Computed values

| compound | system | functional | F-N separation at the saddle point (bond broken in the reaction) [Å] | ω_imag at the TS, lower bound on its absolute value [1/cm] |
|---|---|---|---|---|
| unpassivated Si(111)-2×2 with adatoms and rest atoms | etch step NF3(g) → F (on 1 Si) + NF2 (on 1 Si) (NF3 breaking its N-F bond), 1.54 nm² cell | r2SCAN+rVV10 | 1.62 | 370 |